Calculated properties

formula  theory  remark  surface migration energy by the hopping mechanism, easiest direction [eV]
individual cobalt atom adsorbed on Ru(0001) with 1/4 ML of cobalt embedded in the first atomic layer  r2SCAN+rVV10  not checked against measurements; the added element's arrangement is assumed  0.290
single Cu adatom on Cu(100) with 1/4 ML of adsorbed N  GGA-PBEsol  not checked against measurements; the added element's arrangement is assumed  0.796
single Cu adatom on the Ta_0.75Sb_0.25 top layer of Ta(110)  r2SCAN+rVV10  not checked against measurements; probably depends on the cell's size; the added element's arrangement is assumed  0.614
Cu adatom on pseudomorphic 2 ML Ta/Mo(110)  RPBE  not checked against measurements; the added element's arrangement is assumed  0.256
single Cu adatom on one pseudomorphic layer of Pt grown on Ir(111)  RPBE  not checked against measurements; the added element's arrangement is assumed  0.140
single Mo adatom on the W_0.75Ti_0.25 top layer of W(110)  RPBE  not checked against measurements; the added element's arrangement is assumed  1.354